r²SCAN predicts that an H atom (of a hydroxyl; nearest O at 0.995 and 1.76 Å; its O has Zn at 1.94 Å (which has 4 O), Zn at 1.95 Å (4 O), In at 2.56 Å (4 O)) at interstitial H (charge -1; as a hydroxyl; nearest metals Zn at 2.4 Å, Zn at 2.4 Å, Zn at 2.4 Å, Zn at 2.9 Å and Zn at 3.0 Å) in InGaZnO4 in the amorphous state (remark: such values missed their lab check, which had only other elements; a learned potential made the glass; metals trap two of the electrons, and in HSE06 such forms are almost never as stable as charge +1; includes a lasting rearrangement of the glass) has a quadrupolar coupling C_Q(²H) of 0.205 MHz and an EFG tensor asymmetry of 0.03.
HSE gives Rh on Si's site in beta-Si3N4 in P63/m (net spin 1 μB at charge -4 and 0 μB at charge -5) (remark: an unsure charge correction; such energies were too low in their lab check) a Franck-Condon photoionization energy for electron release from charge -5 of 1.03 eV and an E_em for hole capture at q = -5 (vertical, if radiative) of 4.74 eV.
DD-r²SCAN predicts that the N_{O}–V_{O} complex in alpha-Al2O3 (lowest-energy structure taken separately for each charge) (remark: not checked against measurements) has a ΔV_rel (q = -1, E_F = E_V) of 1.8 Å³, a relaxation volume at charge -1, Fermi level at the bottom of the conduction band of -6.3 Å³, a linear strain dependence of the formation energy under in-plane biaxial tension on (001), defect charge -1, Fermi level pinned at the valence band edge of -132 meV/%, a lowest slope of formation energy vs. tensile strain among defect orientations, uniaxial stress along [100], charge -1, Fermi level at the valence band maximum of -76 meV/% and a max. dE_f/dε over orientations (uniaxial stress ∥ [100], tensile ε > 0, q = -1, E_F = E_VBM) of -16 meV/%.
PBE0-D3(BJ)//ωB97X-D3(BJ) gives the gas-phase electron-impact dissociative ionization e + CFCl2Br → CFClBr⁺ + Cl + 2e a thermochemical onset at 0 K of 11.21 eV.
r²SCAN gives an O atom (neighbours Ga at 1.86 Å (which has 5 O), Zn at 1.91 Å (4 O), Zn at 1.94 Å (4 O); 2.46 Å from the defect) at interstitial H (charge 0; as H on metal; nearest metals Zn at 1.8 Å, Zn at 1.8 Å, Zn at 2.0 Å, Zn at 2.6 Å and Ga at 2.8 Å) in amorphous gallium zinc oxide with an atomic Ga:Zn ratio of 1:2 (remark: a learned potential made the glass; the structure isn't a minimum in HSE06; this form is never the stable one in HSE06) an isotropic hyperfine interaction constant of the ¹⁷O nucleus of -9.7 MHz, a ¹⁷O HFC tensor principal value of least magnitude of 3.5 MHz, a ¹⁷O hyperfine tensor eigenvalue of second-largest magnitude of 3.6 MHz and an oxygen-17 principal hyperfine parameter A of largest magnitude of -36.3 MHz.
transition-state theory on PBEsol with r²SCAN+rVV10's prefactor gives a single Mo adatom on Ta(110) with Pt in a quarter of its top layer (remark: not checked against measurements; the added element's arrangement is assumed; the prefactor is assumed, and may be tenfold off) an exchange rate per path with a surface atom at 25 °C of 2e-09 s⁻¹, an exchange rate per path with a surface atom at 100 °C of 4.4e-05 s⁻¹, an exchange rate per path with a surface atom at 250 °C of 3.8 s⁻¹ and an exchange rate per path with a surface atom at 400 °C of 2100 s⁻¹.
LAK gives Nb3S4 in P63/m (r2SCAN lattice parameters and atomic positions) a specific Sharvin conductance, (0001) plane of 0.301 ×10¹⁵ S/m², a specific Sharvin conductance, (10-10) plane of 0.0900 ×10¹⁵ S/m², a specific Sharvin conductance, (11-20) plane of 0.0903 ×10¹⁵ S/m² and a specific Sharvin conductance, (10-11) plane of 0.279 ×10¹⁵ S/m².
HSE06-D3//r²SCAN+rVV10 predicts that N2 on alpha-cristobalite SiO2(101) bearing 4.9 surface Si-CH3 groups per nm² (coverage 0.61 × 10¹⁴ cm⁻², molecular state) (remark: not checked against measurements) has an E_slab+ads − E_slab − E_ads,free of -0.13 eV.
binary-encounter-Bethe (BEB) theory on Hartree-Fock orbitals with an ωB97M-V threshold gives gaseous ZrF4(thf) (name: tetrafluoro(tetrahydrofuran)zirconium) (remark: not checked against measurements; Hartree-Fock's electronic state may differ from DFT's) a k_ion (Maxwellian electrons, k_BT = 2 eV) of 8.4e-17 m³/s, a k_ion (Maxwellian electrons, k_BT = 3 eV) of 1.1e-15 m³/s, a k_ion (Maxwellian electrons, k_BT = 5 eV) of 1.1e-14 m³/s and a k_ion (Maxwellian electrons, k_BT = 10 eV) of 7.8e-14 m³/s.
HSE predicts that the C_{S}–Cl_{S} complex in 2H-MoS2 in P63/mmc (2H polytype, at the measured lattice, charge -1, C3v symmetry, local vibrational mode: the 2nd highest of 2) has a harmonic frequency ω of 619 cm⁻¹.
r²SCAN+rVV10 predicts that polar orthorhombic (Pca21) Hf0.5Zr0.5O2 with La on 6.25% of the cation sites and compensating vacancies on 1.56% of the O sites ((111) film at -1% biaxial strain, one quasi-random Hf15Zr15La2O63 cell, uniform polarization reversal through the tetragonal structure) (remark: not checked against measurements; the tetragonal structure is distorted) has a ferroelectric switching barrier of 67.7 meV per formula unit, an energy of the switched state relative to the initial state, with the dopant sites unchanged of 49.6 meV per formula unit, a spontaneous polarisation along c, taken as half the switched charge of 48.7 μC cm⁻² and a P_s along the film normal of 28.6 μC cm⁻².
RPBE//rev-vdW-DF2 gives SiH2OC(CH3)(CHC(CH3)(O))(a) fragmentation to SiHOC(CH3)(CHC(CH3)(O))(a) + H(a) on (110)-oriented CsCl-type RuSi with Ru and Si in the terminating layer an energy barrier for the surface reaction from the adsorbed initial state of 0.50 eV.